Simulation summary

Compound & Space group & Case & Theory & Remark & Result \\
\hline
ferroelectric lithium metatantalate & R3c, #161 & oxygen monovacancy (V_{O}) & HSE06 & further charges may be stable & zero-phonon energy for hole capture at a centre of charge +1 4.34 eV; Franck–Condon relaxation energy on hole trapping by the +1 charge state 1.22 eV; average phonon energy ⟨ħω⟩ for hole trapping at a defect of charge +1 59 meV; lower limit on the Huang–Rhys factor for hole capture by a center of charge +1 20.5; classical hole capture barrier from the configuration coordinate diagram (initial charge +1) 2.01 eV; free-to-bound emission peak (radiative hole capture, initial q = +1) 3.13 eV \\
Zr₂TiAg & P4/mmm, #123 & (100) surface plane, outermost layer a half layer of TiAg, subsurface 2 Zr & r²SCAN & - & direction-averaged surface stress (tensile positive) 2.2 N/m \\
CaVₓZr₁₋ₓO₃ (x = 0.125) & Pnma, #62 & random solid solution & r2SCAN+U & - & E_mix 11.7 meV/atom; interaction parameter Ω 0.534 eV per shared site; mass density 4.58 g/cm3; relative excess volume V^E/V_Vegard 0.2 % \\
monoclinic HfO2 & P21/c & La on Hf's site next to Si on Hf's site & HSE06 & some electrons of La_Hf–Si_Hf(-3) may be the host's own; some electrons of Si_Hf(-2) may be the host's own & pairing energy (positive if bound) for n-type limit, EF = Ec 0.03 eV \\
YbAuIn & P-62m, #189 & Bi as a dilute alloying solute & r²SCAN & it replaces Au & solution energy at the solubility limit 0.19 eV; ΔV 14.4 Å³ per solute atom \\
La₃V₂N₆ & I4/mmm, #139 & Si as a dilute alloying solute & r²SCAN & it replaces V; with a chemical potential of -2.29 eV for the replaced atom & heat of solution with respect to the pure elemental solute -1.00 eV \\
MoS2 & - & N migration by the interstitial mechanism, bulk 2H, charge -1 & RPA+ on r2SCAN's orbitals & this method missed its lab check & energy barrier for diffusion within the (0 0 1) plane 2.58 eV \\
Mn₂CoAl₃ & P4/mmm, #123 & (103) surface plane, outermost layer MnAl, subsurface CoAl & r²SCAN & - & local magnetic moment of the topmost Mn atoms 3.72 μ_B; local magnetic moment of the topmost Co atoms 0.95 μ_B \\
tantalum digermanide & P6₂22, #180 & neutral tantalum monovacancy (V_{Ta}), Ta-rich conditions & r²SCAN & - & energy of formation 2.2 eV \\
Sc₂MnRh₅B₂ & P4/mbm, #127 & (100) surface plane, outermost layer MnRh, subsurface Rh & r²SCAN & - & work function 3.7 eV \\
monoclinic InVO4 & C2/m & (010) surface, ending in 2 O (out of 6 O) over In, half a plane of V, 4 O (out of 6 O) and In2V2O4, from the bulk band edges & r²SCAN & - & CBM depth below vacuum 3.9 eV \\
rutile germanium(IV) oxide & P4₂/mnm, #136 & nitrogen dopant on an oxygen site complexed with an arsenic dopant on a germanium site (N_{O}–As_{Ge}) & PBE0 & As_Ge–N_O(+4) has rearranged away from the named sites; As_Ge–N_O(+4) may not be converged & E(+4/+1) - E_VBM 0.62 eV \\
type-II clathrate CsNa₂Si₁₇ & - & (100) surface plane, outermost layer a half layer of Na, subsurface 2 Si & r²SCAN & - & outward relaxation of surface Na atoms relative to the slab center -0.08 Å \\
blödite-type Na₂Ni(SO₄)₂·4H₂O & - & (010) surface plane, outermost layer O, subsurface O, S (out of SO), OH, O (out of SO), H, OH and Na & r2SCAN+U & - & local magnetic moment of the topmost Ni atoms 1.70 μ_B \\
MoGe2 & Pnma & neutral Mo vacancy, Mo-rich & r²SCAN & - & energy of formation 2.8 eV \\
Sr2BiV3O11 & P-1 & Li on Sr's site, site 2i at 0.16 0.61 0.86, in the growth that favours it most & r2SCAN with HSE06 band edges & further charges may be stable & formation energy for EF in the middle of the band gap 0.65 eV \\